First-principles data

formula  space group  case  theory  remark  result
ZrCuGa  Imm2  neutral Cu vacancy, 24-atom cell, from the pure elements  r²SCAN  -  defect formation energy 1.54 eV
Al3AsInSb3  Amm2  Ge on the Al site (next to 1 As and 3 Sb), 1 in 12  r²SCAN  -  lattice constant a 4.373 Å; lattice constant b 8.706 Å; lattice constant c 12.31 Å; mean distance from the doped site to its 4 nearest neighbours 2.695 Å; change in volume per atom 0.700 %
PbSn2Se2Te  P3m1  -  HISS+SOC  -  computed band gap 0.39 eV
HfNi6Sn  P4/mmm  neutral antisite Sn on the Hf sublattice, 32-atom cell, from the pure elements  MS-B86bl  doubtful: it includes the strain energy of another functional's geometry  defect formation energy 1.42 eV
Mo3S7TeV  Pm  -  rVV10  -  density of states within about 0.4 eV of the Fermi level 0.418 states/eV per atom
BeCl3Rb  C2/m  Br on the Cl site (4-fold site), 1 in 18  r2SCAN+SOC  doubtful: it includes the strain energy of another functional's geometry  substitution energy 0.52 eV
AgPd2Sn8  C2/m  -  GGA-PBEsol  -  volume 23.5 Å³ per atom
BaO8Se2Sr  R-3  N on the O site (3-fold site), 1 in 32  TASK  doubtful  computed widest gap near the Fermi level 2.927 eV